Computed values

* AgMn2GeTe4 (I-42m), at 300 K: r2SCAN+rVV10 heat-carrier mean free path (median) 26 nm, thermal-conductivity-weighted median phonon group velocity 1.3 km/s, median lifetime of heat-carrying phonons 18 ps
* cubic Ti8ON7 (Fm-3m), temp. 300 K: r²SCAN heat-carrier mean free path (median) 220 nm, thermal-conductivity-weighted median phonon group velocity 5.3 km/s, median lifetime of heat-carrying phonons 29 ps
* tetragonal CuGaRhO4 (P4_122), temp. 300 K: r²SCAN heat-carrier mean free path (median) 67 nm, thermal-conductivity-weighted median phonon group velocity 3.1 km/s, median lifetime of heat-carrying phonons 17 ps
* γ-lithium thiophosphate, temp. 300 K: r²SCAN heat-carrier mean free path (median) 52 nm, thermal-conductivity-weighted median phonon group velocity 2.5 km/s, median lifetime of heat-carrying phonons 18 ps
* monoclinic CaLaAgTe3 (P2_1/m), temp. 300 K: r2SCAN+rVV10 heat-carrier mean free path (median) 15 nm, thermal-conductivity-weighted median phonon group velocity 1.5 km/s, median lifetime of heat-carrying phonons 11 ps
* orthorhombic ordered InAs0.25P0.75 (Amm2), temp. 300 K: r2SCAN+rVV10 heat-carrier mean free path (median) 580 nm, thermal-conductivity-weighted median phonon group velocity 2.4 km/s, median lifetime of heat-carrying phonons 260 ps
* rhombohedral LiLa2FeO6 (R-3), temp. 300 K: r2SCAN+U heat-carrier mean free path (median) 4.2 nm, thermal-conductivity-weighted median phonon group velocity 2.4 km/s, median lifetime of heat-carrying phonons 2.2 ps
* rhombohedral LiTaTeO6 (R3), temp. 600 K: r²SCAN heat-carrier mean free path (median) 16 nm, thermal-conductivity-weighted median phonon group velocity 3.9 km/s, median lifetime of heat-carrying phonons 4.1 ps